| compound | symmetry | theory | result |
|---|---|---|---|
| trigonal Nb4Sn2CN | P-3m1 | DFT-r2SCAN | Nb 4d orbital occupancy per atom 4.0; centroid of the occupied Nb 4d PDOS (E_F = 0) -3.26 eV; Sn 5s orbital occupancy per atom 1.4; centroid of the occupied Sn 5s PDOS (E_F = 0) -8.07 eV; Sn 5p orbital occupancy per atom 2.7; centroid of the occupied Sn 5p PDOS (E_F = 0) -3.68 eV |
| trigonal ordered Mg0.2Hg0.8Se | P3m1 | r2SCAN+rVV10 | Hg 5d orbital occupancy per atom 10; centroid of the occupied Hg 5d PDOS (E_F = 0) -6.67 eV; Se 4p orbital occupancy per atom 5.1; centroid of the occupied Se 4p PDOS (E_F = 0) -2.54 eV |
| tetragonal Mg2Rh5InB2 | P4/mbm | DFT-r2SCAN | Rh 4d orbital occupancy per atom 8.4; centroid of the occupied Rh 4d PDOS (E_F = 0) -2.74 eV; In 5s orbital occupancy per atom 1.1; centroid of the occupied In 5s PDOS (E_F = 0) -6.62 eV; In 5p orbital occupancy per atom 2.3; centroid of the occupied In 5p PDOS (E_F = 0) -3.55 eV |
| orthorhombic CaAuInAl | Amm2 | DFT-r2SCAN | Au 5d orbital occupancy per atom 9.6; centroid of the occupied Au 5d PDOS (E_F = 0) -5.41 eV; In 5s orbital occupancy per atom 1.3; centroid of the occupied In 5s PDOS (E_F = 0) -5.74 eV; In 5p orbital occupancy per atom 2.6; centroid of the occupied In 5p PDOS (E_F = 0) -2.78 eV |
| tetragonal CeCo9Ge4 | I4/mcm | DFT-r2SCAN | Ce 5d orbital occupancy per atom 2.4; centroid of the occupied Ce 5d PDOS (E_F = 0) -2.89 eV; Ce 4f orbital occupancy per atom 1.2; centroid of the occupied Ce 4f PDOS (E_F = 0) -0.40 eV; Co 3d orbital occupancy per atom 7.8; centroid of the occupied Co 3d PDOS (E_F = 0) -2.44 eV |
| monoclinic HgSn3SbP | P21/m | r2SCAN+rVV10 | Sb 5s orbital occupancy per atom 1.7; centroid of the occupied Sb 5s PDOS (E_F = 0) -9.16 eV; Sb 5p orbital occupancy per atom 3.3; centroid of the occupied Sb 5p PDOS (E_F = 0) -2.90 eV; P 3p orbital occupancy per atom 3.7; centroid of the occupied P 3p PDOS (E_F = 0) -3.54 eV |
| tetragonal KAu4Sn2 | I-4c2 | DFT-r2SCAN | Sn 5p orbital occupancy per atom 3.0; centroid of the occupied Sn 5p PDOS (E_F = 0) -3.41 eV |
| monoclinic C10H16N2O4 | P21/c | r2SCAN+rVV10 | N 2p orbital occupancy per atom 3.6; nitrogen 2p band centre (filled states only, valence band top at zero) -3.95 eV |